We ran r2SCAN+rVV10 on w-BN with a 180° domain wall on (21-30) (IDB* inversion domain boundary, kinks every 2½ unit cells, wall step by motion of these kinks, biaxial strain of +4% normal to the c axis) and found that its average length of the bonds formed by B within a ferroelectric domain is 1.603 Å, its d_mean(B) at the domain wall is 1.598 Å and its mean B bond length at the transition state for domain-wall motion is 1.594 Å.